r²SCAN+D4 gives Hf2NbHS6 [P63/mmc] (remark: or more) a largest principal value of the conduction-band effective mass tensor of 50 m₀ and a hole effective mass in the heaviest direction of 50 m₀.

r²SCAN+rVV10 predicts that RbAuI3 [C2/m] (remark: or more) has a largest principal value of the conduction-band effective mass tensor of 50 m₀ and a largest effective mass of either carrier type along any direction of 50 m₀.

r²SCAN+rVV10 gives alpha-ZrNCl (remark: or more) a largest principal value of the conduction-band effective mass tensor of 50 m₀.